single adsorbed titanium atom on (111)-oriented silver strained 1.5% in biaxial tension by r2SCAN+rVV10 -> shortest distance to an Ag atom at the transition state of the lowest-barrier hop 2.66 angstrom, height above the topmost atom of the clean surface at the saddle point of the lowest-barrier hop 2.04 angstrom, q_Bader at the saddle point of the easiest hop 0.83 e, magnitude of the adatom's Hirshfeld magnetic moment (spin only) at the easiest hop's transition state 2.39 μ_B
clean Ge(001)-2×1, gain peak (mostly the antisymmetric P-H stretch of PH2 bonded to Ge) in the infrared difference spectrum (after less before, reacting groups only, field normal to the surface, 20 cm-1 line width) of the step PH3(g) → PH2* + H* (at the two atoms of one dimer (bare Ge and bare Ge)), 2.6 nm² cell by r2SCAN+rVV10 (remark: not checked against measurements; the product may have lower forms) -> IR intensity increase ΔI per cell, as one line of the same peak height 2.7 km/mol